Computed values

Q: What does r2SCAN+rVV10 give for BaPdAuBi2 [P21/m]?
A: The hyperbolic spectral bandwidth Δ(ħω) is 0.00 eV and the mean interband ε″ (800–2500 nm) is 33.

Task: estimate the r2SCAN meta-GGA result for Nb6FeCu [I4/mmm].
Answer: intraband plasma frequency 4.06 eV, square root of the mean-square Fermi velocity 3.31 ×10⁵ m/s, resistivity–mean free path product (ρλ) 11.2 ×10⁻¹⁶ Ω m², lowest Drude plasma frequency 3.31 eV, maximum plasma energy ħω_p 4.38 eV and ρλ product along the best axis 9.88 ×10⁻¹⁶ Ω m²